Computed values

BeBrCl (Pbam), 1 + 1 superlattice
functional: PBE+D3(BJ)
mean electron mass: 0.47 electron masses

ZnCdSeTe (P-4m2, #115), superlattice with 2/2 periodicity
functional: PBE+D3(BJ)
mean electron mass: 0.06 electron masses

KNaTaNbO6 (R3, #146), superlattice with 1/1 periodicity
functional: DFT (PBE)
mean electron mass: 0.60 electron masses

BaSrHfSnO6 (R-3m, #166), superlattice with 2/2 periodicity
functional: DFT-LDA
mean electron mass: 0.36 electron masses

GeSiO4 (P21, #4)
functional: DFT (PBEsol)
mean electron mass: 0.57 electron masses

Cd3STeSe (Pmm2, #25), superlattice with 2/2 periodicity
functional: RPBE
mean electron mass: 0.09 electron masses

aluminum nitride (AlN)
functional: GLLB-SC
mean electron mass: 0.32 electron masses

Mo2SSe3 (P3m1, #156)
functional: DFT-LDA
mean electron mass: 0.52 electron masses